r2SCAN run on MgSn2O3 (Pnma), (102) surface finished: surface energy = 0.5 J/m2